First-principles data

Calculations on an F atom (bonded to Mo; F-Mo 1.82 Å; one of 4 alike) of intact adsorbed MoF6 on amorphous Al2O3 with 7.2 F per nm² (coverage 0.90 per nm²) with r²SCAN ΔSCF on r²SCAN+rVV10 geometries (remark: its lab check passed, but had no case like this; one small patch, and a learned potential made the glass; the surface is metastable, as it has a lower form; at best metastable, as a reacted form is lower; less sure, as electrons probably drifted into a level that the hole pulls down) yield a binding energy E_b of the fluorine 1s level with respect to the vacuum level of the surface without adsorbates (calibrated to one measured line) of 693.09 eV.
Calculations on Pd adatom on a free-standing 1T-TiS2 monolayer with a nearest-neighbour S divacancy across the layer, one vacancy in the top and one in the bottom face (adsorption geometry, 46-atom sheet under periodic boundary conditions) with r²SCAN+rVV10 yield a work function on the side with the atom of 5.54 eV.